Computed values

Nb2CN in Imm2 was studied in DFT (PBE), where its D(E) averaged from about 0.2 eV below to about 0.2 eV above EF equals 0.519 states/eV per atom and its Fermi-surface average of vF equals 3.389 10⁵ m/s.
Within DFT-LDA, Li2InSb in P4/mmm (biaxially strained by +1.6% in the (001) plane) is found to have a D(E) averaged from about 0.2 eV below to about 0.2 eV above EF of 0.300 states/eV per atom.
cubic BaPbO3 was studied in DFT (PBEsol) (remark: doubtful), where its D(E) averaged from about 0.2 eV below to about 0.2 eV above EF equals 0.144 states/eV per atom.
Within RPBE, Rb5Hg3 in P3m1 is found to have a D(E) averaged from about 0.2 eV below to about 0.2 eV above EF of 0.605 states/eV per atom.
Within DFT (PBE), rock-salt ScSe in Fm-3m is found to have a D(E) averaged from about 0.2 eV below to about 0.2 eV above EF of 0.641 states/eV per atom, a Fermi-surface average of vF of 6.265 10⁵ m/s, a shear modulus (VRH average) of 38.81 GPa, an E_VRH of 100.6 GPa, a C11 of 195.1 GPa and a C12 of 25.65 GPa.
ZnGeN2 in P-6m2 was studied in rVV10, where its D(E) averaged from about 0.2 eV below to about 0.2 eV above EF equals 0.467 states/eV per atom and its Fermi-surface average of vF equals 3.244 10⁵ m/s.
Ti4Al2CN in P-3m1 (+2.25% biaxial strain in the (0001) plane, other dimensions held) was studied in DFT (PBE), where its D(E) averaged from about 0.2 eV below to about 0.2 eV above EF equals 0.449 states/eV per atom, its E(ε) − E(0) equals 13.17 meV atom⁻¹ and its half-trace of the in-plane stress tensor (compression negative) equals 7.048 GPa.
SrPbP in P-6m2 (at a pressure of 2 GPa) was studied in DFT-LDA, where its D(E) averaged from about 0.2 eV below to about 0.2 eV above EF equals 0.357 states/eV per atom and its Fermi-surface average of vF equals 6.359 10⁵ m/s.
Within BLYP, a 2D form of PtMoTe4 is found to have a D(E) averaged from about 0.2 eV below to about 0.2 eV above EF of 0.684 states/eV per atom, a degree of spin polarisation around EF of -5.91 % and a highest spin moment of any atom of 0.574 μ_B.
Within revPBE+D3(BJ), PbZnSe2 in R-3m (-3.6% biaxial strain in the (0001) plane) (remark: doubtful) is found to have a D(E) averaged from about 0.2 eV below to about 0.2 eV above EF of 0.072 states/eV per atom.
CdZrO2Se in P4/mmm (using the CdTiO2Se cell parameters) was studied in DFT (PBE) (remark: doubtful: a control may not isolate what it is meant to, or may not be quite as described), where its D(E) averaged from about 0.2 eV below to about 0.2 eV above EF equals 0.238 states/eV per atom.
Within BLYP, KLaRu2Se6 in P4/mmm is found to have a D(E) averaged from about 0.2 eV below to about 0.2 eV above EF of 1.108 states/eV per atom, a degree of spin polarisation around EF of -8.60 % and a highest spin moment of any atom of 0.660 μ_B.
Within r2SCAN meta-GGA, a 2D form of SnSSe (using the WSSe cell parameters) is found to have a D(E) averaged from about 0.2 eV below to about 0.2 eV above EF of 0.606 states/eV per atom.
A 2D form of Re2SSe3 was studied in r2SCAN+rVV10, where its D(E) averaged from about 0.2 eV below to about 0.2 eV above EF equals 0.254 states/eV per atom.
Within DFT (PBEsol), PtSn4 in Ccce is found to have a D(E) averaged from about 0.2 eV below to about 0.2 eV above EF of 0.344 states/eV per atom.
TiNbSi2 in Cmmm ((001)-plane biaxial strain: +2.4%, cell clamped out of plane) was studied in DFT (PBEsol), where its D(E) averaged from about 0.2 eV below to about 0.2 eV above EF equals 0.540 states/eV per atom, its E(ε) − E(0) equals 15.50 meV atom⁻¹ and its half-trace of the in-plane stress tensor (compression negative) equals 7.049 GPa.